| Compound | System | Method | Remark | O 1s core-level binding energy shift relative to the O average in the defect-free film [eV] |
|---|---|---|---|---|
| amorphous form of InGaZnO4 | O atom (neighbours Zn at 1.97 Å (which has 4 O), Zn at 2.04 Å (3 O), Zn at 2.07 Å (4 O), In at 2.13 Å (5 O); 2.78 Å from the defect) at an O vacancy (charge 0; the missing O was bonded to 1 Ga and 2 Zn; nearest metals Zn at 1.6 Å, Ga at 1.7 Å, Zn at 1.8 Å, Zn at 2.7 Å and Zn at 3.3 Å) | LAK ΔSCF on r2SCAN geometries | not checked against measurements; a learned potential made the glass | 0.38 |